Calculated properties

- MgMnO3 ilmenite, Va_O^{×} center: r2SCAN change in total cell magnetization due to one vacancy 0.00 μ_B
- LaNbN2 (P63/mmc), neutral N vacancy: r2SCAN change in total cell magnetization due to one vacancy 0.00 μ_B
- brownmillerite-type Sr2MnGaO5, Va_O^{×} center: r2SCAN change in total cell magnetization due to one vacancy 0.00 μ_B
- CaBe2N2 (#164), Va_N^{×} center: r2SCAN change in total cell magnetization due to one vacancy 0.00 μ_B
- zirconium vanadate (#205), Va_V^{×} center: r2SCAN+U change in total cell magnetization due to one vacancy 1 μ_B
- brownmillerite-type dicalcium aluminate, Va_Al^{×} center: r2SCAN change in total cell magnetization due to one vacancy 1 μ_B
- ScTaGe (P4/nmm), neutral Ta vacancy: r2SCAN change in total cell magnetization due to one vacancy -2.28 μ_B
- Hf5RhSb2 (I4/mcm), neutral Hf vacancy: LDA change in total cell magnetization due to one vacancy 0.00 μ_B
- Zr2TiGaC2 (#194), Va_Ga^{×} center: r2SCAN change in total cell magnetization due to one vacancy 0.00 μ_B
- Ba3Pt8Tl (R3m), neutral Ba vacancy: r2SCAN change in total cell magnetization due to one vacancy 0.00 μ_B
- LaCu4Ag (#65), Va_Cu^{×} center: r2SCAN change in total cell magnetization due to one vacancy 0.00 μ_B
- PtAsS (#29), Va_S^{×} center: r2SCAN change in total cell magnetization due to one vacancy 0.00 μ_B
- calcite-type scandium borate (#167), Va_O^{×} center: HSE06 change in total cell magnetization due to one vacancy 0.00 μ_B
- Gd3InO6 (R-3), neutral O vacancy: r2SCAN change in total cell magnetization due to one vacancy 0.00 μ_B
- Ti4SiN2 (#194), Va_N^{×} center: r2SCAN change in total cell magnetization due to one vacancy -2.06 μ_B
- LiVSiO4 (#63), Va_Si^{×} center: r2SCAN+U change in total cell magnetization due to one vacancy 2 μ_B
- Zn3MoN4 (Pmn21), neutral Zn vacancy: r2SCAN (remark: unsure) change in total cell magnetization due to one vacancy 0.00 μ_B
- hatchite (TlAgPbAs2S5), Va_S^{×} center: r2SCAN change in total cell magnetization due to one vacancy 0.00 μ_B
- U2CoAl4Ge2 (#139), Va_Co^{×} center: r2SCAN change in total cell magnetization due to one vacancy 0.01 μ_B
- Ho5CuS4 (C2/m), neutral Cu vacancy: r2SCAN (remark: 4f moments left out) change in total cell magnetization due to one vacancy 0.00 μ_B
- Ba2P2TeO9 (#2), Va_Ba^{×} center: r2SCAN change in total cell magnetization due to one vacancy 0.00 μ_B
- BiSb3S6 (#11), Va_Bi^{×} center: r2SCAN+rVV10 change in total cell magnetization due to one vacancy 0.00 μ_B
- Ag2ZnSiS4 (#7), Va_S^{×} center: r2SCAN change in total cell magnetization due to one vacancy 0.00 μ_B
- Li5Mn9TiO20 (#2), Va_O^{×} center: r2SCAN+U change in total cell magnetization due to one vacancy -2 μ_B
- Ag2HgGeSe2S2 (#7), Va_Ag^{×} center: r2SCAN change in total cell magnetization due to one vacancy 0.00 μ_B
- Tl3Cu3Ta2S8 (#5), Va_S^{×} center: r2SCAN change in total cell magnetization due to one vacancy 0.00 μ_B
- ScAu2Al (Fm-3m), neutral Al vacancy: r2SCAN change in total cell magnetization due to one vacancy 0.00 μ_B
- Zr3TaN2 (#63), Va_N^{×} center: r2SCAN change in total cell magnetization due to one vacancy 0.00 μ_B
- Ni2GaO2(BO3) (Pbam), neutral O vacancy: r2SCAN+U change in total cell magnetization due to one vacancy 0.00 μ_B
- Hf2AlN MAX phase (#194), Va_Al^{×} center: r2SCAN change in total cell magnetization due to one vacancy 0.00 μ_B
- LiGa3As2Te2 (#115), Va_Ga^{×} center: r2SCAN+rVV10 change in total cell magnetization due to one vacancy 1 μ_B
- Zn2SiTe4 (I-4), neutral Zn vacancy: r2SCAN change in total cell magnetization due to one vacancy 2 μ_B